First-principles data

## bare Ru(0001), surface Ru atom (bonded to 9 Ru, and to I of the adsorbate; level with the adsorbate-free surface's top heavy atom; one of 9 alike) beside reacted TiI4 (split into I3Ti (on Ru) and I (on Ru)), coverage 0.99 per nm²
r²SCAN+rVV10 results
remark: other products may be lower
shortest bond length Ru-Ru: 2.57 Å
longest bond length Ru-Ru: 2.73 Å
bond length Ru-I (to the adsorbate): 2.81 Å